When Fe(SO4)2 (R3, No. 146) is calculated with r2SCAN+U, the electron effective mass along the c axis is 5.8 m0.
We ran r2SCAN+U on Y2NiMnO6 (P21/c) and found that its me*[010] is 1.9 m0, its electron effective mass perpendicular to the ab plane is 2.1 m0 and its electron m* (∥ a) is 4.1 m0.
When CuRhGeS4 (Imma) is calculated with r2SCAN meta-GGA, the electron m* (∥ a) is 0.38 m0, the electron effective mass along the c axis is 0.40 m0 and the me*[010] is 0.63 m0.
When trigonal Na4Ti5O12 is calculated with r2SCAN meta-GGA, the conduction-band effective mass parallel to the ab plane is 1.8 m0 and the electron effective mass along the c axis is 23 m0.
When potassium lithium mercury sulfide (KLiHgS2) (I-4m2, No. 119) is calculated with r2SCAN meta-GGA, the conduction-band effective mass parallel to the ab plane is 0.26 m0 and the electron effective mass along the c axis is 0.23 m0.
When lithium bismuth sulfide (LiBiS2) (R-3m, No. 166) is calculated with r2SCAN meta-GGA, the conduction-band effective mass parallel to the ab plane is 0.22 m0 and the electron effective mass along the c axis is 17 m0.
We ran r2SCAN meta-GGA on monoclinic AlNbO4 (C2/m, No. 12) and found that its me*[010] is 0.69 m0 and its electron effective mass along a direction 30° from the reciprocal axis c* is 2.0 m0.
When tetragonal double perovskite Cs2AgAuCl6 is calculated with r2SCAN+rVV10, the conduction-band effective mass parallel to the ab plane is 0.27 m0.
When magnesium cadmium indium sulfide (MgCdIn4S8) (R3m, No. 160) is calculated with r2SCAN meta-GGA, the conduction-band effective mass parallel to the ab plane is 0.17 m0 and the electron effective mass along the c axis is 0.15 m0.
When Ba3LuRuIrO9 (P63mc, No. 186) is calculated with r2SCAN meta-GGA, the conduction-band effective mass parallel to the ab plane is 6.2 m0 and the electron effective mass along the c axis is 4.1 m0.
We ran r2SCAN+rVV10 on C7H11ClN2O2S (P-1, No. 2) and found that its me* at 8° from [110] is 10 m0 and its me* at 22° from [1−10] is 27 m0.
When V2OF7 (Pc, No. 7) is calculated with r2SCAN+U+rVV10, the electron effective mass along a direction 4° from the reciprocal axis c* is 12 m0, the me*[010] is 29 m0 and the me* at 4° from a is 31 m0.